DFT results

SOCl2 (Cm)
functional: r2SCAN+D4
volume: 24.6 Å3/atom

NbI$_4$ (Cmc2$_1$, No. 36)
functional: r2SCAN+D4
volume: 37.2 Å3/atom